Computed values

formula & symmetry & functional & volume [Å³ per atom] \\
\hline
CuAg2Sn & Fm-3m & DFT-PBEsol & 17 \\